Q³ α-cristobalite SiO<sub>2</sub>(101) surface (4.9 SiOH nm⁻²), band of the antisymmetric deformation of CH3 bonded to Hf (mixed with the bend of CH bonded to two C and Hf; 2 modes per cell) at the reacting site after the step O-H* + Hf(MeCp)2Me(OMe) → O-Hf(MeCp)Me(OMe)* + MeCpH, computational cell 1.6 nm² in area by r2SCAN+rVV10 (remark: the product may have lower forms) => relative weight of the specified vibration in the band 64 %
β-Si3N4(0001) with 6.0 NH2 and 6.0 NH per nm², band of the rock of CH3 bonded to N (mixed with the antisymmetric N-C stretch of CH3 bonded to N; the lower in wavenumber of 2 such; 10 modes per cell) at the reacting site after the step N-H* + Hf(NMe2)4 → N-Hf(NMe2)3* + HNMe2, 1.5 nm² cell by r2SCAN+rVV10 (remark: the product may have lower forms) => relative weight of the specified vibration in the band 78 %